ordered Ag<sub>2</sub>I<sub>0.5</sub>Cl<sub>2.5</sub> [#12]; r²SCAN; energy of formation: -0.54 eV per atom
Zr2CS MAX phase [P63/mmc]; PBEsol, Reuss's bound at 300 K; Reuss bulk modulus at 300 K by PBEsol: 175 GPa [measured: bulk modulus = 186 GPa (MAX phase)]
YbCuSiH [P4/nmm]; GGA-PBE; energy of formation: -0.47 eV per atom
calcium bromide chloride [#62]; r2SCAN+rVV10; energy of formation: -2.54 eV per atom
NaLaGeSe<sub>4</sub> [#23]; HSE06; calculated band gap: 1.58 eV
Ca<sub>3</sub>Ir<sub>4</sub>Ge<sub>4</sub> [#217]; r²SCAN; volume: 19.8 Å³ per atom
MgCuAs [Pnma]; HSE06+D3; calculated least direct gap: 0.94 eV; density: 5.85 g/cm³; energy above competing phases: -80 meV/atom
NiTi<sub>2</sub>S<sub>4</sub> [#227]; PBEsol, Reuss's bound at 300 K; Reuss bulk modulus at 300 K by PBEsol: 114.5 GPa